Simulation summary

At the r2SCAN meta-GGA level, a (112̄0)-oriented Pb₂SSnTe₂ surface [No. 156] (4.4 Å film) shows a valence band maximum below the vacuum level of 4.92 eV.
At the DFT-LDA level, Sn substituting for W in Rh₃W [No. 194] (25% Sn) shows a density of states within about 0.4 eV of the Fermi energy of 0.763 states/eV per atom.